crystal	space group	theory	lowest optical phonon frequency at Γ (imaginary shown as negative) [cm-1]	mean electronic dielectric constant ε$_∞$	n$_∞$ (orientational average)
InGaAlP$_3$ (indium gallium aluminum phosphide)	Cm, #8	GGA-PBE	80.38	9.921	3.150